Na4Ag2PbBr4Cl4 (I4/mmm) was studied in r2SCAN+rVV10, where its enthalpy of formation equals -1.41 eV atom⁻¹.
Pb5As2 (R-3m, No. 166) was studied in optB86b-vdW, where its enthalpy of formation equals 0.03 eV atom⁻¹.
beta-VO(PO4) (Pnma) was studied in hybrid DFT (HSE06), where its enthalpy of formation equals -2.33 eV atom⁻¹. As measured, VO(PO4) (phase not stated) has a formation enthalpy of -1658.5 kJ/mol (298 K).
Rb4Hf4Ge3O16 (R3m) was studied in r2SCANh, where its enthalpy of formation equals -2.72 eV atom⁻¹.
In4O (P-3m1, No. 164) was studied in DFT (r2SCAN), where its enthalpy of formation equals -0.59 eV atom⁻¹.
Na2SnNb3O9 (P3c1, No. 158) was studied in DFT (r2SCAN), where its enthalpy of formation equals -2.52 eV atom⁻¹.
Within r2SCAN+rVV10, TlScZr2Se6 (R-3) is found to have an enthalpy of formation of -1.50 eV atom⁻¹.
Within DFT (r2SCAN), ZrW2O8 (P-3m1, No. 164) is found to have an enthalpy of formation of -2.65 eV atom⁻¹.
LiRh2Ga3 (P-3m1, No. 164) was studied in DFT-PBEsol, where its enthalpy of formation equals -0.60 eV atom⁻¹.
Within r2SCAN+rVV10, CsCuSe4 (P2_12_12_1, No. 19) is found to have an enthalpy of formation of -0.48 eV atom⁻¹.
Cs2NaInBi2 (Ibam, No. 72) was studied in r2SCAN+rVV10, where its enthalpy of formation equals -0.57 eV atom⁻¹.
Within DFT (r2SCAN), tetragonal SiS2 is found to have an enthalpy of formation of -0.74 eV atom⁻¹. Experiment gives SiS2 (Ibam) a formation enthalpy of -250.6 kJ/mol (298 K).
Ge5Te6 (Cc, No. 9) was studied in DFT (r2SCAN), where its enthalpy of formation equals 0.06 eV atom⁻¹.
YZr2N3 (P-3m1, No. 164) was studied in DFT (r2SCAN), where its enthalpy of formation equals -1.96 eV atom⁻¹.
Within r2SCAN+U, K3CuO3 (P42/mnm) is found to have an enthalpy of formation of -1.21 eV atom⁻¹.
Within DFT (r2SCAN), Mg2NiGa (P6_3/mmc, No. 194) is found to have an enthalpy of formation of -0.26 eV atom⁻¹.
Tl3LaS3 (R-3, No. 148) was studied in r2SCAN+rVV10, where its enthalpy of formation equals -1.14 eV atom⁻¹.
K5Sr2O2 (I-42m, No. 121) was studied in DFT (r2SCAN), where its enthalpy of formation equals -1.26 eV atom⁻¹.
WMo2Se2S4 (R3m, No. 160) was studied in HSE06+D3, where its enthalpy of formation equals -0.85 eV atom⁻¹.
Sr4Sb2Se (Cc, No. 9) was studied in r2SCAN+rVV10, where its enthalpy of formation equals -1.57 eV atom⁻¹.
V6RhGa (Pm-3) was studied in DFT (r2SCAN), where its enthalpy of formation equals -0.31 eV atom⁻¹.
VSbO5 (P21/c) was studied in DFT (r2SCAN), where its enthalpy of formation equals -1.92 eV atom⁻¹.
Within DFT (r2SCAN), Na9Cr5O10 (P-3m1, No. 164) is found to have an enthalpy of formation of -1.84 eV atom⁻¹.
CsSn2I5 (C2/m, No. 12) was studied in r2SCAN+rVV10, where its enthalpy of formation equals -0.83 eV atom⁻¹.
Within DFT (r2SCAN), KZn4ScO6 (R-3m, No. 166) is found to have an enthalpy of formation of -2.09 eV atom⁻¹.
Ti8N7 (Fm-3m, No. 225) was studied in DFT (r2SCAN), where its enthalpy of formation equals -1.86 eV atom⁻¹.
Within r2SCAN+rVV10, HfBeGe (P6_3/mmc, No. 194) is found to have an enthalpy of formation of -0.60 eV atom⁻¹.
Within r2SCAN+rVV10, Ge4Te3Se (P6_3mc, No. 186) is found to have an enthalpy of formation of -0.10 eV atom⁻¹.
Within DFT (r2SCAN), Sc3Zr2N5 (Immm) is found to have an enthalpy of formation of -2.13 eV atom⁻¹.
Within DFT (r2SCAN), Rb4La2BiSbF16 (P1, No. 1) is found to have an enthalpy of formation of -3.37 eV atom⁻¹.
wurtzite GeSi (P6_3mc, No. 186) was studied in r2SCAN+rVV10, where its enthalpy of formation equals 0.03 eV atom⁻¹.
Mg2GeO4 (I-42d) was studied in DFT (r2SCAN), where its enthalpy of formation equals -2.49 eV atom⁻¹.